First-principles data

Hg on Sn's site in rutile SnO2 in P42/mnm (charge 0, spin 1, about D2h symmetry, nucleus: Hg with 6 O at 2.13 to 2.17 Å, part of the defect and with the most spin) was studied in r2SCAN on HSE06 geometries (remark: the isotropic part lacks core polarization), where its isotropic ¹⁹⁹Hg hyperfine coupling a equals -1102 MHz and its anisotropic ¹⁹⁹Hg hyperfine constant b (A∥ = a + 2b) equals -15.8 MHz.
Within LDA, an NbOI2-type monolayer of TaOClBr (Cl above, Br below) (in a form with no polar shift, on its own relaxed lattice) (remark: not checked against measurements; it has no polar well) is found to have an energy relative to the polar phase of 0.01 meV per 8-atom cell.
Within r2SCAN, an O atom (bonded to 1 In and 2 Ga; 2.79 Å from the defect) at an O vacancy with one H 2.7 Å away (charge -1; as H on metal; the missing O was bonded to 1 In, 1 Ga and 1 Zn; the metals nearest to the vacant site are In at 1.3 Å, Ga at 1.6 Å, Zn at 2.7 Å, In at 3.1 Å and Ga at 3.4 Å) in amorphous InGaZnO4 cooled from the melt at 270 K/ps (remark: not checked against measurements; a learned potential made the glass; metals trap two of the electrons, and in HSE06 such forms are almost never as stable as charge +1; without the cell's charged background, about 0.2 eV higher per unit of positive charge; with the core hole its sign may differ) is found to have a ΔEB(O 1s, initial state) with respect to the pristine-film O average of 0.06 eV and a defect-induced initial-state shift in the O 1s binding energy of the same atom of 0.14 eV.
Within non-spin-polarized r2SCAN+rVV10//rev-vdW-DF2, the reaction Ti(N(CH3)2)2(NH2)Cl* → Ti(N(CH3)2)2(NH2)* + Cl* on TiN(100) (remark: the same calculation in rev-vdW-DF2 missed its lab check; these minima needn't be the lowest) is found to have a forward energy barrier measured from the nearest reactant-side minimum along the reaction path of 0.607 eV and an ETS − E(local minimum just after the TS) of 0.210 eV.
Within LAK on r2SCAN geometries, a Ga atom (bonded to 4 O at 1.78 to 1.94 Å) in amorphous phase of In-Ga-Zn-O with 1:4:1 cation stoichiometry (pristine, quenched model 6) (remark: such values missed their lab check; a learned potential made the glass) is found to have a quadrupole interaction constant C_Q of the ⁷¹Ga nucleus of 24.2 MHz.
HI* → H* + I* on Al-terminated Al3Ta(110) with 6.5 I/nm² preadsorbed (A = 1.4 nm²) was studied in RPBE//rev-vdW-DF2 (remark: the layer has a lower arrangement that the search missed), where its activation barrier relative to the adsorbed reactant equals 1.27 eV and its Ea,app (from the gas-phase reactant) equals 1.32 eV.
Within r2SCAN on HSE06 geometries, a defect pair of a hafnium substitutional on aluminum and an oxygen self-interstitial (Hf_Al–O_i) in alpha-Al2O3 in R-3c, rhombohedral (charge 0, spin 1/2, about C1 symmetry, nucleus: Al with 6 O at 1.84 to 2.00 Å, 1.84 Å from the atom with the most spin) (remark: this charge is never the stable one) is found to have a quadrupole coupling constant CQ(²⁷Al) of 4.13 MHz and a spin-up minus spin-down electron count in the atom's Voronoi cell of -0.007 electrons.
Interstitial Mn in α-AlF3 in R-3c was studied in r2SCAN with HSE06 band edges (remark: a lower state may be missing; an unsure finite-size correction), where its zero-phonon line for hole capture in charge state +1 equals 7.72 eV, its lattice reorganization energy λ (h⁺ capture, initial q = +1) equals 1.58 eV, its average phonon energy for hole capture in charge state +1 equals 61 meV, its lower-bound estimate of the Huang–Rhys parameter S for hole trapping in charge state +1 equals 25.6, its classical barrier height Eb for nonradiative h⁺ capture at q = +1 equals 6.00 eV and its free-to-bound emission linewidth at room temperature (hole capture in charge state +1) equals 0.80 eV.
Within HSE06 (partly with r2SCAN force constants) + T-matrix, interstitial aluminum (Al_i) in Si (charge state +1) (remark: not checked against measurements; from a small supercell, whose images affect the defect strongly) is found to have a first (lowest) phonon-scattering resonance frequency, from phase shifts, whether sharp or broad of 7.1 THz.
Within HSE06, a defect pair of a carbon substitutional on silicon and a titanium substitutional on silicon (C_Si–Ti_Si) in β-Si3N4 in P6_3/m, hexagonal (ground-state structure at each charge state q) (remark: not checked against measurements) is found to have a relaxation volume (charge state +1, electron reservoir at the VBM) of 2.0 Å³ and a ΔV_rel (q = +1, EF = EC) of 4.2 Å³.
cyclo[CCCHCH(O)CH] adsorbed on Rh(100) was studied in rev-vdW-DF2 (remark: this method missed its lab check), where its ΔE_form with H2O, CH4 and H2 gases as the energy reference equals 5.80 eV.
gaseous NO3 (name: the neutral radical of the nitrato ligand) was studied in binary-encounter-Bethe (BEB) theory on G0W0 levels//ωB97X-D3(BJ) (remark: not checked against measurements), where its total electron ionization cross section at 200 eV equals 5.14 Å², its total electron ionization cross section at 500 eV equals 3.32 Å² and its total electron ionization cross section at 1000 eV equals 2.09 Å².
a Si dangling bond with three Si back-bonds in the near-interface region of Si(001) covered by HfSiO4 (0.5 Å into the Si from interface 2, the lower (001) face of Si against HfSiO4, total charge 0, reaction: Si• + H2O → Si-OH + H) was studied in r2SCAN+rVV10 (remark: one path at one site in one model; the released atom ends up bonded, not free; an end point may not be fully relaxed; the path dips below its end; not checked against measurements), where its final-state energy relative to the isolated neutral dangling bond and gas-phase H2O equals -0.66 eV.
An O atom (bonded to 2 Ga and 1 Zn; to 2 Ga and 2 Zn without the defect; 2.45 Å from the defect) at an O vacancy holding two H (charge +2; as one H on metal and a hydroxyl; the missing O was bonded to 2 Ga and 2 Zn; nearest metals Ga at 1.7 Å, Ga at 2.3 Å, Zn at 2.4 Å, Zn at 2.5 Å and Ga at 3.5 Å) in a-Ga-Zn-O (cation ratio Ga:Zn = 2:1) was studied in r2SCAN (remark: such values missed their lab check; a learned potential made the glass), where its electric quadrupole coupling constant C_Q of the O-17 nucleus equals 5.29 MHz and its quadrupole asymmetry parameter η equals 0.60.
Within binary-encounter-Bethe (BEB) theory on G0W0 levels//ωB97X-D3(BJ), gaseous AlCl(NiPr2) (name: chloro(diisopropylamido)aluminium) (remark: not checked against measurements) is found to have a total electron ionization cross section at 70 eV of 26.7 Å², a total electron ionization cross section at 100 eV of 25.6 Å², a total electron ionization cross section at 200 eV of 19.9 Å², a total electron ionization cross section at 500 eV of 11.5 Å² and a total electron ionization cross section at 1000 eV of 6.89 Å².
Ni on Ti's site in rutile TiO2 in P42/mnm (charge +1, spin 1/2, about C1 symmetry, nucleus: Ni with 6 O at 1.85 to 1.89 Å, part of the defect, 1.85 Å from the atom with the most spin) was studied in DD-PBE0 on HSE06 geometries (remark: transition-metal guests' couplings missed their lab check; this charge is never the stable one; the ground state is unsure), where its ⁶¹Ni isotropic hyperfine coupling constant a_iso equals 16.2 MHz and its ⁶¹Ni anisotropic hyperfine interaction constant b (A∥ = a + 2b) equals -2.61 MHz.
Within r2SCAN-D4//ωB97X-D3(BJ), the gas-phase dissociation SeCl(NEt2) → SeCl + NEt2 (remark: not checked against measurements) is found to have a bond dissociation energy at 0 K of 2.17 eV.
Within r2SCAN, an O atom (bonded to 1 In and 3 Zn; 3.06 Å from the defect) at an O vacancy holding one H (charge +1; as H on metal; the missing O was bonded to 3 In and 2 Zn; nearest metals Zn at 1.9 Å, In at 2.1 Å, In at 2.5 Å, In at 2.7 Å and Zn at 2.7 Å) in amorphous In-Zn oxide (In:Zn = 1:2) (remark: not checked against measurements; a learned potential made the glass; without the cell's charged background, about 0.2 eV higher per unit of positive charge; with the core hole its sign may differ) is found to have a ΔEB(O 1s, initial state) with respect to the pristine-film O average of 0.60 eV and a defect-induced initial-state shift in the O 1s binding energy of the same atom of 0.14 eV.
Within HSE06, Pd on Zr's site in monoclinic ZrO2 in P21/c (net spin 2 μB at charge +2 and 1 μB at charge +1, in a metastable form at charge +2) (remark: the same atoms are lower as another defect; such energies were too low in their lab check) is found to have a vertical PL energy, conduction band electron captured by the defect at q = +2 of 3.82 eV.
N on O's site next to N on O's site in α-quartz GeO2 in P3121 (charge -1, spin 1/2, about C1 symmetry, nucleus: Ge with 1 N at 1.75 Å and 3 O at 1.77 to 1.79 Å, 4.39 Å from the atom with the most spin) was studied in PBEsol on HSE06 geometries (remark: this charge is never the stable one), where its germanium-73 quadrupole coupling constant (QCC) equals 51.7 MHz and its spin-up minus spin-down electron count in the atom's Voronoi cell equals 0.014 electrons.
a shorted capacitor of polar (Pca21) Hf0.5Zr0.5O2 (001) between Ta-ended TaN(111) electrodes (8 cation planes thick, ordered alloy, rock-salt TaN strained to fit the film, abrupt single-domain model, polarization counted from cubic fluorite, with 1/2 N added for each outermost cation at its top interface, polarized toward the top interface) was studied in LDA on r2SCAN+rVV10 geometries (remark: the same calculation in HSE06 missed its lab check; an electrode reconstructed; the film became distorted at an interface), where its conduction-band offset from the electrode Fermi level (P away from the interface) equals 0.86 eV, its electron injection barrier at the electrode to which the polarization points equals 0.72 eV, its φBp at the interface where P points from the electrode into the film equals 3.11 eV and its p-type Schottky barrier with polarisation pointing towards the interface equals 3.25 eV.
An ordered monolayer of the carboxylic acid C7HF5O2 (R-COOH → RCOO* + H*, R = pentafluorophenyl, H* on a surface anion) on bare (001) surface of the monoclinic polymorph of HfO2 was studied in BEEF-vdW on rev-vdW-DF2 geometries (remark: not checked against measurements; the surface may rebuild to a lower form; a small difference, which magnifies errors; at one density or more, includes a rearrangement of the surface; at one density or more, the reference surface relaxed to a lower form), where its reaction energy per additional molecule as coverage goes from 1.90 to 2.53 nm⁻² (negative if favourable) equals -2.5 eV.
Within optB88-vdW//rev-vdW-DF2, the reaction Cu(P(CH3)3)(Cp)* → Cu(cyclo[CCHCHCHCH])(P(CH3)3)* + H* on Cu(111) (remark: the same calculation in rev-vdW-DF2 missed its lab check) is found to have an activation barrier relative to the adsorbed reactant of 1.41 eV and an Ea,app (from the gas-phase reactant) of -0.45 eV.
An antimony substitutional on lanthanum (Sb_La) in hexagonal La2O3 (total magnetic moment 0 μB for q = +2 and 1 μB for q = +1, metastable configuration at q = +1) was studied in DD-r2SCAN (remark: one charge is never the lowest (negative U); one vibration describes it poorly; from an extrapolated curve; such barriers missed their lab check, and real ones can be far lower), where its classical thermal barrier for electron capture from the 1D configuration-coordinate model, starting charge state +2 equals 0.13 eV.